At the GGA-PBEsol level, a Sb_Se center (next to 1 Mo and 2 Re) in Mo1 Re1 S2 Se2 (space group C2/m) (12.5% Sb-doped) shows a density of states within about 0.4 eV of the Fermi level of 0.329 states/eV per atom.

At the SCAN level, an As_Te center (next to 2 Mo and 1 Re) in Mo1 Re1 S2 Te2 (space group Imm2) (12.5% As-doped) shows a density of states within about 0.4 eV of the Fermi level of 0.332 states/eV per atom.

At the AM05 level, a Li_Mg center in eta-MgZn2 (space group P6_3/mmc) (25% Li-doped) shows a density of states within about 0.4 eV of the Fermi level of 0.273 states/eV per atom.

At the GGA-PBE level, a Zn_Pt center (next to 3 Ge, 3 Ni, 3 Pt and 1 Si) in Ge2 Ni5 Pt3 Si2 (space group P3m1) (16.7% Zn-doped) shows a density of states within about 0.4 eV of the Fermi level of 0.421 states/eV per atom.

At the GGA-PBEsol level, a neutral V_Nb center in Cr3Si-type Nb3Si (supercell size: 32 atoms) (remark: doubtful) shows a density of states within about 0.4 eV of the Fermi level of 0.930 states/eV per atom.

At the r2SCAN+SOC level, a neutral Rb_Ba center (site 1 of 2) in RbKBa6 intermetallic (space group P-6m2) (supercell size: 24 atoms) shows a density of states within about 0.4 eV of the Fermi level of 1.512 states/eV per atom.

At the RPBE level, the tin germanide SnGe (space group Imm2) (remark: doubtful) shows a density of states within about 0.4 eV of the Fermi level of 0.152 states/eV per atom.

At the GGA-PBEsol level, α-Sr2CrO4 (space group I4/mmm) shows a density of states within about 0.4 eV of the Fermi level of 0.341 states/eV per atom and a spin polarisation near the Fermi level of 89.43 %.